## gallium mononitride [P6_3mc, No. 186], Ga-site Cr at an a+c mixed threading dislocation (TMD), Burgers vector b = 1/3⟨11-23⟩, ξ ∥ [0001], glide plane (1-100), most stable core structure found, defect spacing of 10.4 Å along the dislocation line
HSE06 on r2SCAN geometries results
remark: the same calculation in r2SCAN missed its lab check in Si; may not be converged with the cell's size
segregation energy from the bulk (charge state +1) to the dislocation core (charge state 0), Fermi level at mid-gap, sign chosen so that positive means attraction: 1.03 eV
Eb to the dislocation (q = 0, Eb > 0 attractive): 1.43 eV